First-principles data

r-TiAl2, single Al ↔ Ti site swap, charge: 0 by DFT-r2SCAN => ΔE for site exchange of a nearby atom pair 1.73 eV
Ti5Si4 (space group Pnma), single Si ↔ Ti site swap, charge: 0 by DFT-r2SCAN => ΔE for site exchange of a nearby atom pair 3.77 eV
Ca3Ni3Si2 (space group Pnma), Ni and Si on each other's sites, charge: 0 by DFT-r2SCAN => ΔE for site exchange of a nearby atom pair 1.62 eV
α-RuP4 (space group P21/c), P and Ru on each other's sites, charge: 0 by DFT-r2SCAN => ΔE for site exchange of a nearby atom pair 4.02 eV
NbP (space group I41md), Nb and P on each other's sites, charge: 0 by DFT-r2SCAN => ΔE for site exchange of a nearby atom pair 5.92 eV